Simulation summary

tetragonal LaNi2Si2N (P4/mmm) by DFT-PBEsol => formation enthalpy -0.51 eV/atom
tetragonal HfZr3S8 (P-4m2) by DFT-r2SCAN => formation enthalpy -1.57 eV/atom
tetragonal KMg4Bi3 (P4/mmm) by TM => formation enthalpy -0.31 eV/atom
monoclinic Cd3MgS2Te2 (Pm) by DFT-PBEsol => formation enthalpy -0.59 eV/atom